DFT results

[r2SCAN+rVV10] Co4V2SiGe3 (Amm2): net magnetic moment μ = 0.59 μB per atom
[PBEsol+U] GdCo2B2 (I4/mmm), (101)-oriented surface, d_slab = 9.9 Å: net magnetic moment μ = 1.44 μB per atom
[hybrid DFT (HSE06)] ScMoC2, (11-20) film, about 8 Å thick (on the ordered crystal's own axes), with Lu for the outermost Sc: net magnetic moment μ = 0.15 μB per atom
[hybrid DFT (HSE06)] MgLa2FeS6 (R-3): net magnetic moment μ = 0.20 μB per atom
[DFT (r2SCAN)] Rb3NiO2, (100)-oriented film, thickness ~9 Å, Cs replacing the outermost Rb atoms: net magnetic moment μ = 0.17 μB per atom
[hybrid DFT (HSE06)] FeCo5 (P-62m), (10-10)-oriented surface, d_slab = 3.7 Å (remark: doubtful: the cells may be in different spin or electronic states, so their differences needn't come from the stated change): net magnetic moment μ = 2.17 μB per atom
[DFT (PBEsol)] Mo2InGaO8 (Imm2): net magnetic moment μ = 0.15 μB per atom
[MGGAC] Fe3Al (P63/mmc), (10-10)-oriented surface, d_slab = 8.8 Å: net magnetic moment μ = 1.97 μB per atom
[WC] CaFeNiSi2 (I-4m2), (100)-oriented surface, d_slab = 5.8 Å: net magnetic moment μ = 0.32 μB per atom
[r2SCAN+SOC] ScHfRhCo (F-43m): net magnetic moment μ = 0.26 μB per atom
[DFT (r2SCAN)] CoPd (P-6m2), (11-20) surface, 6.6 Å film: net magnetic moment μ = 1.17 μB per atom
[hybrid DFT (HSE06)] Fe4Co3PtNi2 (P4mm): net magnetic moment μ = 1.99 μB per atom
[DFT (r2SCAN)] Mn6FeCo5 (Immm), (001)-oriented surface, d_slab = 17.8 Å: net magnetic moment μ = 2.48 μB per atom
[DFT (r2SCAN)] MnCoGe (Pnma), (010)-oriented surface, d_slab = 5.6 Å: net magnetic moment μ = 1.76 μB per atom
[vdW-DF-C09] CoPdNi2 (P-6m2): net magnetic moment μ = 0.84 μB per atom
[r2SCAN+D3(BJ)] WMoVSe6 (Cm): net magnetic moment μ = 0.11 μB per atom